crystal & space group & case & theory & electron work function [eV] & observed \\
\hline
GaZn & Cmcm & (001) slab & DFT-r2SCAN & 4.20 & - \\
ScMg3 & Pm-3m & (111) surface & DFT-r2SCAN & 3.72 & - \\
Al$_3$PtPa$_2$ & P6$_3$/mmc & (11$\bar{2}$0) slab & DFT-r2SCAN & 4.00 & - \\
Hf2ReOs & Fm-3m & (311) surface & DFT-r2SCAN & 3.67 & - \\
NbSi & Immm & (101) slab & DFT-r2SCAN & 3.70 & - \\
PtZr$_2$ & I4/mcm & (312) slab & DFT-r2SCAN & 3.84 & - \\
GaPd$_5$As & P4/mmm & (101) slab & DFT-r2SCAN & 4.45 & - \\
GaZn$_2$Ti & P4/mmm & (113) slab & DFT-r2SCAN & 4.06 & - \\
δ-yttrium dihydride & - & (111) slab & r2SCAN+rVV10 & 2.90 & - \\
NbRh & P4/mmm & (112) surface & DFT-r2SCAN & 3.86 & - \\
Y3Zn4Si4 & Immm & (121) surface & DFT-r2SCAN & 3.86 & - \\
NbZr$_2$Ge$_2$ & P4/mbm & (310) slab & DFT-r2SCAN & 4.04 & - \\
AuBa & Pnma & (101) slab & DFT-r2SCAN & 2.21 & - \\
Nb$_3$B$_4$ & Immm & (112) slab & DFT-r2SCAN & 4.30 & Nb3B4 (Immm): work function = 3.88 eV (extrapolated to 0 K from linear high-temperature dependence) \\
BeFe$_2$Si & I4/mmm & (114) slab & DFT-r2SCAN & 4.44 & - \\
W$_3$Ta$_2$ & I4/mmm & (110) slab & DFT-r2SCAN & 4.81 & - \\